{"compound": "TaCaAs₂", "space_group": "R3̄m", "system": "Si replacing As (Si_As), site fraction 1/14", "method": "r²SCAN", "DOS near EF (about ±0.4 eV) [states/eV per atom]": 0.419}
{"compound": "HfBe₂", "space_group": "P6/mmm", "system": "Nb replacing Hf (Nb_Hf), site fraction 1/12", "method": "GGA-PBEsol", "DOS near EF (about ±0.4 eV) [states/eV per atom]": 0.558}
{"compound": "Y₂C₂Se", "space_group": "P1̄", "system": "B replacing C (B_C) (site 2 of 2), site fraction 1/12", "method": "HSE06", "DOS near EF (about ±0.4 eV) [states/eV per atom]": 0.202}
{"compound": "TiHf₂Ge₂", "space_group": "P4/mbm", "method": "optB88-vdW", "DOS near EF (about ±0.4 eV) [states/eV per atom]": 0.798}
{"compound": "NbPtAg4", "space_group": "P2/m", "method": "r²SCAN", "DOS near EF (about ±0.4 eV) [states/eV per atom]": 0.612, "isotropic shear modulus μ (Hill approximation) [GPa]": 21.66, "VRH-averaged elastic modulus E [GPa]": 61.88, "Poisson's ratio (Voigt–Reuss–Hill average)": 0.429, "polycrystalline P-wave velocity [km/s]": 3.837, "polycrystalline transverse sound velocity [km/s]": 1.356}
{"compound": "V₂Se", "space_group": "P4/nmm", "method": "rev-vdW-DF2", "DOS near EF (about ±0.4 eV) [states/eV per atom]": 0.812}
{"compound": "PtPdSi2", "space_group": "P21/m", "system": "neutral Pd vacancy, 32-atom cell", "method": "GGA-PBEsol", "DOS near EF (about ±0.4 eV) [states/eV per atom]": 0.257}
{"compound": "Ni₃PdCo₃", "space_group": "R3", "method": "r²SCAN", "DOS near EF (about ±0.4 eV) [states/eV per atom]": 0.978, "spin polarization near the Fermi level [%]": -73.77, "largest single-site spin moment (m_max) [μ_B]": 2.009}
{"compound": "Ni₃N", "space_group": "P6₃22", "system": "Mg replacing Ni (Mg_Ni), site fraction 1/18", "method": "GGA-PBEsol", "DOS near EF (about ±0.4 eV) [states/eV per atom]": 0.593}
{"compound": "VNbCSn", "space_group": "P-6m2", "system": "neutral V vacancy, 32-atom cell", "method": "TM", "DOS near EF (about ±0.4 eV) [states/eV per atom]": 0.621}
{"compound": "Au₃Ca₄Sb", "space_group": "I4/mmm", "system": "neutral vacancy on the Ca sublattice (V_Ca), cell size N_atoms = 32", "method": "r2SCAN+SOC", "DOS near EF (about ±0.4 eV) [states/eV per atom]": 0.359}
{"compound": "Hg₁₉Cs₅", "space_group": "I4/m", "system": "Au replacing Hg (Au_Hg) (4-fold site), site fraction 1/19", "method": "r2SCAN+SOC", "DOS near EF (about ±0.4 eV) [states/eV per atom]": 0.372}
{"compound": "Zn₃Pt₁₂Nb", "space_group": "P4/mmm", "system": "Ga replacing Pt (Ga_Pt) (site 2 of 5), site fraction 1/24", "method": "GGA-PBEsol", "DOS near EF (about ±0.4 eV) [states/eV per atom]": 0.597}
{"compound": "HfSi₂", "space_group": "C2/c", "system": "Be replacing Si (Be_Si) (next to 4 Hf and 4 Si), site fraction 1/20", "method": "SG4", "DOS near EF (about ±0.4 eV) [states/eV per atom]": 0.206}
{"compound": "InAg", "space_group": "P6/mmm", "system": "neutral Ag-on-In antisite (Ag_In) (site 1 of 2), cell size N_atoms = 36", "method": "r²SCAN", "DOS near EF (about ±0.4 eV) [states/eV per atom]": 0.335}
{"compound": "Al₄Ru₅Ta", "space_group": "P1̄", "method": "GGA-PBEsol", "DOS near EF (about ±0.4 eV) [states/eV per atom]": 0.620}
{"compound": "Sc₆Sb₂As₃Te", "space_group": "C2/m", "system": "neutral Te-on-As antisite (Te_As) (site 1 of 2), cell size N_atoms = 36", "method": "r²SCAN", "DOS near EF (about ±0.4 eV) [states/eV per atom]": 0.309}
{"compound": "Ga₁₆Cd₂Ag₁₈Ca₉", "space_group": "Cm", "system": "middle impurity pair", "method": "r²SCAN", "DOS near EF (about ±0.4 eV) [states/eV per atom]": 0.465}
{"compound": "In₂PdY₆", "space_group": "P6̄2m", "system": "Lu replacing Y (Lu_Y) (14-fold site), site fraction 1/18", "method": "rev-vdW-DF2", "DOS near EF (about ±0.4 eV) [states/eV per atom]": 1.398}
{"compound": "Nb6RuAu", "space_group": "Pm-3", "system": "neutral Au-on-Ru antisite, 32-atom cell", "method": "r2SCAN+SOC", "DOS near EF (about ±0.4 eV) [states/eV per atom]": 0.864}
{"compound": "Np2Ni2In", "space_group": "P4/mbm", "system": "Sn substituting for In, 1 in 6", "method": "HSE06", "remark": "not the ground state", "DOS near EF (about ±0.4 eV) [states/eV per atom]": 0.529, "spin polarization near the Fermi level [%]": 14.75, "total spin moment ms of the cell [μ_B]": 47.36, "largest single-site spin moment (m_max) [μ_B]": 3.555}
{"compound": "boron carbide (B₁₃C₂)", "system": "N replacing B (N_B) (next to 5 B and 1 C), site fraction 1/52", "method": "BEEF-vdW", "DOS near EF (about ±0.4 eV) [states/eV per atom]": 0.168}
{"compound": "Rh₃Ir₃Ti₂", "space_group": "P6̄m2", "method": "GGA-PBEsol", "DOS near EF (about ±0.4 eV) [states/eV per atom]": 0.836}
{"compound": "Ga₄La₃Cl", "space_group": "I4/mcm", "method": "r²SCAN", "DOS near EF (about ±0.4 eV) [states/eV per atom]": 0.349}